Task: estimate the HSE06 result for RuTiSr4O8 (No. 65).
Answer: theoretical direct band gap 1.64 eV